Na6CoF8 (Fm-3m); r2SCAN+U; mean atoms-in-molecules (AIM) basin volume for Na: 8.0 Å3; mean atoms-in-molecules (AIM) basin volume for Co: 9.1 Å3; mean atoms-in-molecules (AIM) basin volume for F: 16.5 Å3
tetragonal Ta<sub>5</sub>MnRu<sub>4</sub> (P4/mmm); r²SCAN; absolute value of the spin moment μ<sub>S</sub> at the Ru site (SOC included): 0.13 μ_B
ZrCo5B2 (Immm); r²SCAN; ħω_p: 3.40 eV; v<sub>F</sub>,rms: 2.89 ×10⁵ m/s; ρλ: 13.9 ×10⁻¹⁶ Ω m²; ω<sub>p</sub>,min: 2.90 eV; plasma frequency along the direction where it is highest: 3.75 eV; resistivity scaling figure of merit ρλ for the best axis: 11.4 ×10⁻¹⁶ Ω m²
Sr2InSnN (P21/m); r2SCAN+rVV10; zz component of the In electric-field-gradient tensor in its principal axis system: 28.4 ×10²¹ V/m²; η of the EFG at In: 0.27; magnitude of the In quadrupole coupling constant: 531 MHz; highest nuclear quadrupole resonance frequency of indium: 88.0 MHz; zz component of the Sn electric-field-gradient tensor in its principal axis system: -3.65 ×10²¹ V/m²; η of the EFG at Sn: 0.48
monoclinic Cd(SeH)Br (C2/m); r2SCAN+rVV10; electron effective mass m<sub>e</sub>* along the b direction: 0.22 mₑ; conduction-band effective mass at 3° from the normal to the (001) plane: 0.27 mₑ; m<sub>e</sub>* (3° from [100]): 0.56 mₑ
monoclinic Ta<sub>8</sub>W<sub>2</sub>Ru (C2/m); r²SCAN; N(E<sub>F</sub>): 0.76 per eV per atom
triclinic Zn<sub>3</sub>Mn<sub>2</sub>Ta<sub>6</sub>O<sub>20</sub> (P1); r2SCAN+U; O 2p orbital occupancy per atom: 5.0; barycentre of the filled part of the O 2p band referenced to the valence band edge E<sub>v</sub>: -3.79 eV
orthorhombic MoRhPt<sub>2</sub> (Pmm2); r²SCAN; enthalpy of formation: -0.26 eV per atom